H-covered Si(001)-2×1, strained by +3.0% in its plane, reaction H* + H* → H2(g) (recombinative desorption) with one atom from each of two neighbouring top atoms that aren't dimerised (SiH-H and SiH-H), surface cell area 2.51 nm²; transition-state theory on RPBE//r²SCAN+rVV10 (remark: r2SCAN+rVV10 missed its lab check on barriers; a lower path may exist); log10 of the rate constant of crossing the barrier in s⁻¹ (400 °C) -3.7; log10 of the rate constant of crossing the barrier in s⁻¹ (600 °C) 0.7; log10 of the rate constant of crossing the barrier in s⁻¹ (800 °C) 3.5; log10 of the rate constant of crossing the barrier in s⁻¹ (1000 °C) 5.4
α-cristobalite SiO2(101) with 4.9 NH2 per nm², reaction N-H* + ZrCl4 → N-ZrCl3* + HCl (first ligand exchange), 1.63 nm² cell; transition-state theory on HSE06-D3(BJ)//r²SCAN+rVV10 with a ωB97M-V cluster correction (remark: r2SCAN+rVV10 missed its lab check on barriers; the products lie above the transition state; the surface is metastable, as it has a lower form); log10 of the rate constant of crossing the barrier in s⁻¹ (from the adsorbed state, 100 °C) -3.1; log10 of the rate constant of crossing the barrier in s⁻¹ (from the adsorbed state, 200 °C) 0.1; log10 of the rate constant of crossing the barrier in s⁻¹ (from the adsorbed state, 300 °C) 2.2; log10 of the rate constant of crossing the barrier in s⁻¹ (from the adsorbed state, 400 °C) 3.7
clean Si₀.₅Ge₀.₅(001)-(2×1) with a_in-plane = a_Si (ε = −2.0%), reaction Si2H6(g) → Si2H5* + H* (dissociative adsorption) at the two atoms of one dimer (bare Si and bare Si), surface cell area 2.36 nm²; transition-state theory on r²SCAN+rVV10 (remark: this method missed its lab check on barriers; one random arrangement of the alloy); log10 of the rate constant of crossing the barrier in s⁻¹ (from the adsorbed state, 800 °C) 11.1; log10 of the rate constant of crossing the barrier in s⁻¹ (from the adsorbed state, 1000 °C) 11.2